Computed values

r2SCAN+D3(BJ)-ATM run on Cd7ZnS2Se6 (Pm), As substituting for S (next to 3 Cd and 1 Zn), 1 in 4 (remark: doubtful) finished: theoretical width of the largest electronic gap close to EF = 0.723 eV
r2SCAN meta-GGA run on MgSc2Zn (Fm-3m) finished: cell parameter a = 6.904 Å, crystallographic density Dx = 3.626 g/cc, mean nearest-neighbour distance = 2.989 Å, min. internuclear distance = 2.989 Å
HSE06 hybrid DFT run on ordered Sn0.5Si2.5N4 (Pm, no. 6), point defect V_N (q = 0) (site 4 of 8), supercell of 28 atoms finished: largest displacement magnitude among host-lattice atoms = 0.177 Å
r2SCAN+D3(BJ)+SOC run on AlAuNb(11-20) surface (P-6m2, no. 187), 10.9-Å-thick slab finished: near-Fermi-level density of states (DOS, window half-width ≈ 0.2 eV) = 0.575 states/eV per atom
DFT (PBEsol) run on AsP, atomically thin sheet finished: valence band maximum below the vacuum level = 5.67 eV
DFT (PBEsol) run on AlHfPd5 (P4/mmm, no. 123), point defect Pt_Pd (12-fold site), 1 out of 20 finished: substitutional energy = -0.25 eV
r2SCAN meta-GGA run on PdSe4Sn (P2_1/c, no. 14) (remark: doubtful: it includes the strain energy of another functional's geometry) finished: E_f = -0.21 eV per atom
SevenNet-0 (machine-learned potential) run on AlGa3P2Sb2 (R3m, no. 160) (remark: without LO-TO splitting) finished: highest Γ-point phonon frequency = 405 cm^-1
DFT (PBEsol) run on La4Se5Y (I4/m, no. 87) finished: near-Fermi-level density of states (DOS, window half-width ≈ 0.2 eV) = 0.549 states/eV per atom, Hill shear modulus = 33.75 GPa, E_Hill = 88.66 GPa, second-order elastic constant C11 = 172.1 GPa, second-order elastic constant C12 = 46.60 GPa, second-order elastic constant C13 = 19.93 GPa
HSE06 hybrid DFT run on CuKS (Pnma, no. 62), point defect Cd_Cu, 1 out of 8 finished: substitutional energy = 1.59 eV
HSE06 hybrid DFT run on Br6K2V (C2/m, no. 12) finished: average volume per atom = 32.2 A^3/atom
HSE12s run on LaPt3Sb(100) surface (I4mm, no. 107), 12.5-Å-thick slab finished: electron work function = 3.87 eV
rVV10 run on Hf3ZrSe6Te2 (P2/m), neutral H interstitial, 24-atom cell finished: near-Fermi-level density of states (DOS, window half-width ≈ 0.4 eV) = 0.214 states/eV per atom
r2SCAN meta-GGA run on B6CrTa2 (P6/mmm, no. 191), point defect V_Cr (q = 0), supercell of 36 atoms (remark: doubtful) finished: net spin magnetic moment per cell = 6.125 μ_B, maximum local spin moment = 2.318 μ_B
DFT (PBEsol) run on Ag3Hf2Ni(110) surface (P4mm, no. 99), 7.2-Å-thick slab finished: near-Fermi-level density of states (DOS, window half-width ≈ 0.2 eV) = 0.656 states/eV per atom, maximum local spin moment = 0.000 μ_B
r2SCAN+SOC run on BaIn2PdPt(100) surface (P4/nmm, no. 129), 4.7-Å-thick slab (remark: doubtful) finished: near-Fermi-level density of states (DOS, window half-width ≈ 0.2 eV) = 0.462 states/eV per atom
DFT (PBEsol) run on ordered Cd0.5Hg0.5Te (Pm, no. 6), point defect V_Hg (q = 0) (site 2 of 3), 24 atoms per supercell, pure elements as reference finished: defect formation energy = 1.68 eV
DFT (PBEsol) run on Ni2Si6Ti (P-3m1, no. 164), point defect V_Ni (q = 0), 36 atoms per supercell, pure elements as reference finished: defect formation energy = 2.33 eV
PBEsol+SOC run on Ge2IrMg4Pd (P-6m2, no. 187), point defect Sn_Ge (next to 3 Ir), with 25% tin finished: near-Fermi-level density of states (DOS, window half-width ≈ 0.4 eV) = 0.216 states/eV per atom
optB88-vdW run on HIOPb (C2/m, no. 12), point defect V_I (q = 0), supercell of 32 atoms finished: theoretical width of the largest electronic gap close to EF = 1.866 eV, theoretical electronic gap between occupied and empty levels = 0.000 eV
HSE06 hybrid DFT run on Al8C3N4 (R-3m) finished: near-Fermi-level density of states (DOS, window half-width ≈ 0.4 eV) = 0.071 states/eV per atom
DFT (PBEsol) run on B2 MnNi (Pm-3m, no. 221) finished: cell parameter a = 2.869 Å [experiment: a = 2.97 Å (β, cubic, powder, precipitate isolated from aged Fe-Ni-Mn martensite, X-ray diffraction)]
DFT (PBEsol) run on As2InK2Li(110) surface (Cmce, no. 64), 9.9-Å-thick slab finished: theoretical smallest direct gap = 0.794 eV
MACE-MPA-0 (machine-learned potential) run on Ir2MnNi6(001) surface (P-1, no. 2), 10.8-Å-thick slab (remark: not the ground state) finished: surface formation energy = 2.56 J m-2